| Formula | Space group | Case | Method | Remark | Result |
|---|---|---|---|---|---|
| Pd5In2Ge | No. 55 | Si_In defect, 1/8 substitution | N12 | - | mean density of states in a window of roughly ±0.4 eV centred on EF 0.372 states/eV per atom |
| FrLuS2 | No. 194 | (11-20) facet, film 7.9 angstroms in thickness | DFT-PBEsol | - | E_vac − E_VBM 4.15 eV |
| Fe2Co3Ni3 | No. 115 | Mn_Fe defect (next to 8 Co and 4 Ni), 1/8 substitution | PET-OMat-S (machine-learned potential) | - | energy of substitution 0.13 eV |
| RbGeSbBr6 | No. 149 | neutral Li_i defect, calculated in a cell of 27 atoms | DFT-PBEsol | - | total spin magnetic moment of the cell 1 μ_B |
| HfZrTiPtS8 | P2/m | - | r²SCAN+D3(BJ) | doubtful | electron band mass 0.72 m₀ |
| Ti2Ni-type Hf2Pt | - | Sc_Hf defect (14-fold site), 1/16 substitution | DFT-HSE06 | - | calculated largest energy gap near the Fermi level 0.232 eV; calculated occupied-unoccupied gap 0.000 eV |
| Bi3SbS2Te4 | No. 6 | P_Sb defect, 1/4 substitution | DFT (LDA) | doubtful: it includes the strain energy of another functional's geometry | energy of substitution 0.86 eV |
| L21 TiCu2Al | - | Re_Cu defect, 12.5% Re doping | DFT-r2SCAN | - | lattice parameter a 6.012 angstrom; ⟨d⟩ from the doped site to its 8 NNs 2.620 angstrom; ΔV_atom/V_atom 1.583 % |
| Ti3InS6 | No. 148 | (11-20) facet, film 8.7 angstroms in thickness | DFT-HSE06 | doubtful: it includes the strain energy of another functional's geometry | surface formation energy 0.36 J m⁻² |
| VRuTe3 | No. 148 | - | DFT-PBEsol | - | crystal density 7.938 g/cm3; mean nearest-neighbour (NN) spacing 2.644 angstrom; lattice parameter a 6.937 angstrom; unit-cell parameter c 16.11 angstrom; avg. distance from Ru to its 6 NNs 2.664 angstrom; avg. distance from V to its 6 NNs 2.687 angstrom |
| ZnReF6 | R-3 | (11-20) surface, 12.9 Å film | GAM | - | E_vac − E_VBM 6.07 eV |
| CsGdTe4 | No. 125 | - | DFT-r2SCAN | - | maximum local spin moment 6.798 μ_B |
| Mg2Sc6N | Fm-3m | (111) surface, 5.2 Å film | DFT-r2SCAN | - | mean density of states in a window of roughly ±0.2 eV centred on EF 1.520 states/eV per atom |
| In4PAs3 | R-3m | (11-20) surface, 7.9 Å film | DFT-HSE06 | - | calculated Eg 0.00 eV |
| SbSeCl | No. 166 | ultrathin sheet, 3L | r²SCAN+D3(BJ) | - | energy of cleavage 0.25 J m⁻² |
| Al4P2AsSb | I-4 | Se substituting for P (site 1 of 2), 1 in 8 | DFT-r2SCAN | - | lattice parameter a 5.714 angstrom; unit-cell parameter c 11.37 angstrom; ⟨d⟩ from the doped site to its 4 NNs 2.546 angstrom; ΔV_atom/V_atom 0.521 % |